Formula	Case	Theory	Remark	Result
a-GaZnO (Ga:Zn = 1:5)	O atom (bonded to 4 Zn; 2.90 Å from the defect) at interstitial H (charge -1; as H on metal; nearest metals Zn at 1.7 Å, Ga at 1.8 Å, Zn at 2.2 Å, Zn at 3.0 Å and Zn at 3.1 Å)	HSE06 on r²SCAN geometries	such values missed their lab check; a learned potential made the glass; usually not the lowest form at this charge	quadrupole coupling C_Q of ¹⁷O 1.38 MHz
reaction Ru(CH3)Cp(CO)2* → Ru(cyclo[CCHCHCHCH])(CH3)(CO)2* + H* on Ru(0001) precovered with 10.1 H per nm²	surface cell area 1.59 nm²	rev-vdW-DF2	the search may have missed a lower arrangement of the layer	C-H distance in the transition state (breaking bond) 1.49 Å; magnitude of the transition state's imaginary frequency (rigid slab) 857 cm-1; net Bader charge on the adsorbate in the transition state -0.98 e; zero-point correction to the forward barrier -0.19 eV
a-InGaO (In:Ga = 2:1)	O atom (neighbours Ga at 1.88 Å (which has 5 O), Ga at 1.98 Å (6 O), In at 2.18 Å (5 O), In at 2.50 Å (4 O); 2.75 Å from the defect) at an O vacancy (charge 0; the missing O was bonded to 4 In; nearest metals In at 1.6 Å, In at 2.2 Å, In at 2.2 Å, In at 2.6 Å and In at 3.6 Å)	LAK on r²SCAN geometries	such values missed their lab check; a learned potential made the glass	quadrupole coupling C_Q of ¹⁷O 3.50 MHz; field-gradient asymmetry η 0.87
β-gallium(III) oxide	cadmium incorporated on the gallium sublattice, charge 0, spin 1/2, on the Ga site with 6 O at a mean 2.00 Å, about C1 symmetry, nucleus: O with 2 Ga at 1.88 to 2.02 Å and 1 Cd at 2.17 Å, with the most spin	r²SCAN on HSE06 geometries	in a test radical the isotropic part was over 25% off the all-electron value	isotropic ¹⁷O hyperfine coupling a -54.1 MHz; axial ¹⁷O hyperfine coupling b (A∥ = a + 2b) -62.3 MHz
aluminum nitride	vacancy–sulfur defect pair (Va_{Al}–S_{N}), spin magnetic moments of 2 and 1 μB in charge states 0 and -1, respectively, metastable in charge state -1	DFT-HSE06	such energies were too low in their lab check	vertical emission energy if radiative (electron capture at charge 0) 2.81 eV; vertical photoionization energy (electron release from charge -1) 4.31 eV; vertical emission energy if radiative (hole capture at charge -1) 1.28 eV; vertical photoionization energy (hole release from charge 0) 2.79 eV
reaction Mo(CH2CHCH2)Cp(CO)2* → Mo(CH2CCH2)Cp(CO)2* + H* on Mo(321) precovered with 6.6 CO per nm²	surface cell area 1.67 nm²	optB88-vdW//rev-vdW-DF2	the same calculation in rev-vdW-DF2 missed its lab check on clean surfaces' barriers; the barrier may be far too high, as the path may not begin at the reactant's lowest pose; any barrier to entering the layer is left out	energy of the transition state relative to the gas-phase reactant -2.86 eV
In-Ga-Zn oxide (amorphous, 4:1:1 metal atomic ratio)	O atom (bonded to 2 In and 1 Ga; 2.97 Å from the defect) at an O vacancy (charge 0; the missing O was bonded to 3 In and 1 Zn; nearest metals In at 1.9 Å, In at 2.2 Å, Zn at 2.5 Å, In at 2.6 Å and Ga at 3.2 Å)	LAK on r²SCAN geometries	such values missed their lab check; a learned potential made the glass	quadrupole coupling C_Q of ¹⁷O 3.55 MHz
reactant complex of the gas-phase abstraction Ru(cod)(CO)3 + Cl → Ru(cyclo[CH2CH2CHCHCH2CHCHCH])(CO)3 + HCl	doublet; cod: 1,5-cyclooctadiene	ωB97X-D3(BJ)	-	C-H distance (bond that the reaction breaks) 1.10 Å; C-H Mayer bond order (bond that the reaction breaks) 0.92; Cl-H distance (bond that the reaction forms) 2.60 Å; Cl-H Mayer bond order (bond that the reaction forms) 0.02
the reaction CH3CH(CH3)OH* → CH3C(CH3)OH* + H* on Ir(111) precovered with 3.1 acac per nm²	1.61 nm² cell, acac: acetylacetonate	rev-vdW-DF2	this method missed its lab check on clean surfaces' barriers; the layer has a lower arrangement that the search missed; the layer rearranges into a higher form than its reference, and a lower one may exist; the search may have missed a lower arrangement of the layer; a lower path, on which other bonds change too, may exist; the barrier may be too low, as DFT didn't follow the whole path	activation barrier from the adsorbed reactant 1.87 eV; energy of the transition state relative to the gas-phase reactant 1.35 eV
α-quartz silicon dioxide	germanium–carbon defect pair (Ge_{Si}–C_{O}), minimum-energy configuration at every charge state	DFT-r2SCAN	the supercell may bias an open shell's anisotropy; not checked against measurements	slope of the formation energy with tensile biaxial strain in the (001) plane (charge 0) -56 meV/%; slope of the formation energy with tensile strain under uniaxial stress along [100] (charge 0, minimum over orientations) -58 meV/%; slope of the formation energy with tensile strain under uniaxial stress along [100] (charge 0, maximum over orientations) -4 meV/%
AlSb (F-43m) with Mg on 3.12% of the Al sites (5.4×10²⁰ cm⁻³)	periodic array of neutral dopants, at the undoped r2SCAN+rVV10 lattice, no spin-orbit coupling	LAK on r²SCAN geometries	the same calculation in HSE06 missed its lab check	optical effective mass (undoped host with as many holes in rigid bands) 0.421 m_e; unscreened plasma energy (undoped host with as many holes in rigid bands) 1.32 eV
H_i defect in amorphous In-Ga-Mg oxide, cation ratio In:Ga:Mg = 1:1:1	sample-averaged value	DFT-HSE06	a learned potential made the glass; the activation energy is too high, to judge by measurements on In-Ga-Zn oxides	long-range migration barrier from the deepest site (charge +1) 1.48 eV
interstitial Ti in amorphous Si₃N₄	q = +1, midgap Fermi level, mean over the most stable site in each supercell	HSE06 on r²SCAN geometries	not checked against measurements; a learned potential made the glass; the guest binds to a flaw of the glass in some cells	solution energy (against a free Ti atom) -4.81 eV
interstitial Re in amorphous Ta₅₀Si₂₀N₃₀	largest interstitial voids as initial sites, relaxed, arithmetic mean over sites	RPBE on r²SCAN geometries	not checked against measurements; a learned potential made the glass; an estimate, as the glass settled further at some sites	solution energy (against bulk Re) 0.92 eV
diamond (carbon)	aluminum-vacancy complex (Va_{C}–Al_{C}), charge -2, spin 1/2, about C2h symmetry, nucleus: C with 4 C at 1.53 to 1.55 Å, 2.45 Å from the atom with the most spin, mean of 4 alike	r²SCAN on HSE06 geometries	in a test radical the isotropic part was over 25% off the all-electron value	isotropic ¹³C hyperfine coupling a 8.27 MHz; axial ¹³C hyperfine coupling b (A∥ = a + 2b) 1.91 MHz
a Si dangling bond (backed by two Ge and one Si) near the interface of HfO2/SiO2 on Si0.75Ge0.25(001) strained to Si	0.6 Å into the Si0.75Ge0.25 from interface 4, the lower (001) face of Si0.75Ge0.25 against SiO2, total charge +1, reaction: Si-H → bare Si + H on a nearby anion	DFT-r2SCAN	one path at one site in one model; the products have a lower arrangement; only H's modes are counted; the same calculation in HSE06 missed its lab check	zero-point correction to the forward barrier (with hydrogen) 0.063 eV; zero-point correction to the forward barrier (with deuterium) 0.045 eV; zero-point correction to the reverse barrier (with hydrogen) -0.031 eV; zero-point correction to the reverse barrier (with deuterium) -0.022 eV; zero-point correction to the reaction energy (with hydrogen) 0.094 eV; zero-point correction to the reaction energy (with deuterium) 0.066 eV